| Compound | Symmetry | Functional | Remark | Formation energy [eV/atom] |
|---|---|---|---|---|
| delafossite CuScO2 | R-3m | HSE06 | - | -2.6 |
| Au7In2Ga2 | C2/m | optB88-vdW | doubtful: it includes the strain energy of another functional's geometry | -0.1 |
| triclinic magnesium zinc mercury sulfide MgZn$_3$Hg$_2$S$_6$ | P1 | AM05 | doubtful: it includes the strain energy of another functional's geometry | -0.6 |
| monoclinic C$_6$H$_4$Br$_2$O$_2$Se | Pc | MS0 | doubtful: it includes the strain energy of another functional's geometry | -0.1 |
| rhombohedral indium gallium antimonide InGa$_6$Sb$_7$ | R3 | PBEsol | - | -0.1 |
| hexagonal Sr-Mn-Al compound SrMn$_2$Al$_9$ | P6/mmm | PBE | - | -0.2 |
| VMnPt4Al2 | #99 | PET-OMat-S (machine-learned potential) | - | -0.7 |
| trigonal Pb$_4$Mg$_2$Se$_5$Te | P$\bar{3}$m1 | LDA | - | -0.7 |